DFT results

HSE run on Ga3AlNSb2As (Pm) finished: D(E) averaged from about 0.4 eV below to about 0.4 eV above EF = 0.072 states/eV per atom, E_mix (ref. Ga₃AlNAs₃ and Ga₃AlNSb₃, both Pm) = -6.617 meV atom⁻¹
AM05 run on CaMgAgLa (Imm2) finished: D(E) averaged from about 0.4 eV below to about 0.4 eV above EF = 0.792 states/eV per atom, E_mix (ref. CaMg₂La and CaAg₂La, both Fm3̄m) = 45.81 meV atom⁻¹
LDA run on Fe₂NiPd (C2/m) finished: D(E) averaged from about 0.4 eV below to about 0.4 eV above EF = 0.890 states/eV per atom, spin polarisation near the Fermi level = -35.60 %, highest spin moment of any atom = 2.611 μ_B
GGA-PBEsol run on AgCuAlIn₃ (I2₁2₁2₁) finished: D(E) averaged from about 0.4 eV below to about 0.4 eV above EF = 0.337 states/eV per atom, highest Gamma-point phonon wavenumber of the calculated cell = 221.4 cm^-1, E_mix (ref. AgCuIn₄ and AgCuAl₄, both P4/mmm) = 35.16 meV atom⁻¹
optPBE-vdW run on TiCu2 (Cmcm) finished: D(E) averaged from about 0.4 eV below to about 0.4 eV above EF = 0.661 states/eV per atom
TASK run on Ti₆HfNb₂In₃ (Cmmm) finished: D(E) averaged from about 0.4 eV below to about 0.4 eV above EF = 0.969 states/eV per atom
r²SCAN run on Au₄Ge₄BiSb₃ (P3m1) finished: D(E) averaged from about 0.4 eV below to about 0.4 eV above EF = 0.446 states/eV per atom, highest Gamma-point phonon wavenumber of the calculated cell = 150.1 cm^-1, E_mix (ref. AuGeBi and AuGeSb, both P3m1) = 3.827 meV atom⁻¹
LDA run on HfNb₂Au₉ (P3̄m1) (remark: doubtful: a missing or small moment may come from starting with too little spin, or none) finished: D(E) averaged from about 0.4 eV below to about 0.4 eV above EF = 1.415 states/eV per atom
AM05 run on Ba₃NbSn₂O₉ (P3̄m1) finished: D(E) averaged from about 0.4 eV below to about 0.4 eV above EF = 0.129 states/eV per atom
HSEsol+SOC run on Zr₃AgAu₅Al₃ (Imm2) finished: D(E) averaged from about 0.4 eV below to about 0.4 eV above EF = 0.266 states/eV per atom
vdW-DF3-opt2 run on Co4NiPtGa6 (I4/mmm) finished: D(E) averaged from about 0.4 eV below to about 0.4 eV above EF = 0.438 states/eV per atom
GGA-PBEsol run on HfZr2Rh6Ga3 (Immm), at 5 GPa finished: D(E) averaged from about 0.4 eV below to about 0.4 eV above EF = 0.297 states/eV per atom
LDA run on CoS (F4̄3m) finished: D(E) averaged from about 0.4 eV below to about 0.4 eV above EF = 0.991 states/eV per atom, highest Gamma-point phonon wavenumber of the calculated cell = 432.3 cm^-1
WC run on V₂Al₃Zn₃ (C222) finished: D(E) averaged from about 0.4 eV below to about 0.4 eV above EF = 0.808 states/eV per atom, highest spin moment of any atom = 0.000 μ_B
vdW-DF2 run on LuScCu₄O₈ (I4̄) finished: D(E) averaged from about 0.4 eV below to about 0.4 eV above EF = 0.483 states/eV per atom, highest spin moment of any atom = 0.001 μ_B
r²SCAN run on AgCuAlTe3 (P1) finished: D(E) averaged from about 0.4 eV below to about 0.4 eV above EF = 0.474 states/eV per atom, highest Gamma-point phonon wavenumber of the calculated cell = 317.9 cm^-1
BLYP run on Nb₂Ni (C2/m) finished: D(E) averaged from about 0.4 eV below to about 0.4 eV above EF = 0.862 states/eV per atom
MVS run on Ta₂VPd₉ (P3̄m1) finished: D(E) averaged from about 0.4 eV below to about 0.4 eV above EF = 0.839 states/eV per atom, spin polarisation near the Fermi level = 51.09 %, highest spin moment of any atom = 2.371 μ_B
LDA run on HfZrTiSe₆ (Cm) finished: D(E) averaged from about 0.4 eV below to about 0.4 eV above EF = 0.253 states/eV per atom
vdW-DF3-opt2 run on 1T-NbTe₂ (P3̄m1) finished: D(E) averaged from about 0.4 eV below to about 0.4 eV above EF = 0.624 states/eV per atom
GAM run on Ba₈Sb₃As (Amm2) finished: D(E) averaged from about 0.4 eV below to about 0.4 eV above EF = 0.620 states/eV per atom
GGA-PBEsol run on Zr4W4Al3Ga (Amm2), on the lattice of Zr4Nb4Al3Ga finished: D(E) averaged from about 0.4 eV below to about 0.4 eV above EF = 0.542 states/eV per atom
r²SCAN run on La₂Al₂S (C2/m) finished: D(E) averaged from about 0.4 eV below to about 0.4 eV above EF = 0.382 states/eV per atom, highest Gamma-point phonon wavenumber of the calculated cell = 413.8 cm^-1
BEEF-vdW run on TaVB₄ (P6/mmm), SL with (m, n) = (2, 2) finished: D(E) averaged from about 0.4 eV below to about 0.4 eV above EF = 0.395 states/eV per atom